Computed values

Calculations on a Pt(Si)-Na(i) pair in diamond cubic Si (charge 0, spin 1/2, about C1 symmetry, nucleus: Na with 9 Si at 2.51 to 2.83 Å and 1 Pt at 2.67 Å, part of the defect, 2.67 Å from the atom with the most spin) with PBEsol on HSE06 geometries (remark: the ground state is unsure) yield a sodium-23 electric quadrupole coupling constant eQV_zz/h of -1.12 MHz and a Voronoi spin population of the atom of 0.008 electrons.
Calculations on N on O's site next to interstitial Na in alpha-quartz SiO2 (space group P3221) (charge -1, spin 1/2, about C1 symmetry, nucleus: Na with 3 O at 2.25 to 2.27 Å and 1 N at 2.28 Å, part of the defect, 2.8 Å from the atom with the most spin) with r2SCAN on HSE06 geometries (remark: this charge is never the stable one) yield a sodium-23 electric quadrupole coupling constant eQV_zz/h of -4.58 MHz and a Voronoi spin population of the atom of 0.122 electrons.